Compound  System  Theory  Remark  Hf 4f7/2 core ionization energy (relative to the vacuum level of the surface with no adsorbate, calibrated using one experimental peak) [eV]
fluorinated monoclinic HfO2(001), with 7.6 bridging F per nm²  surface Hf atom (bonded to 4 O and 2 F, and to F of the adsorbate; 1.1 Å below the adsorbate-free surface's top heavy atom) beside reacted hexafluoroacetylacetone (enol) (split into C5HF6O2 (on Hf) and H (on O)), coverage 0.95 per nm²  r²SCAN ΔSCF on r²SCAN+rVV10 geometries  its lab check passed, but had no case like this; one of several forms of this termination; the surface is metastable, as it has a lower form; its calibration, in a metal, may not carry over; other products may be lower; less sure for a transition metal in a compound  22.73